Pb2Sn4S3Se3 in P-3m1 by r²SCAN -> unit cell dimension a 4.217 Å, c-axis lattice parameter 20.68 Å, D_calc 6.374 g/cc, average nearest-neighbour interatomic distance 2.953 Å, separation of the closest pair of atoms 2.922 Å
TaNi5 in Cmmm by PET-OMat-S (machine-learned potential) -> lowest zone-center optical phonon frequency (negative if imaginary) 147.0 cm^-1